Computed values

compound & system & method & directionally averaged hole effective mass (harmonic mean) [mₑ] & strain-induced change in total energy [meV atom⁻¹] & longitudinal stress in uniaxial tension (+) or compression (−) [GPa] \\
\hline
sellaite (F₂Mg) & +2% strain applied along the [001] axis & PBEsol+D3 & 3.008 & 2.181 & 3.030 \\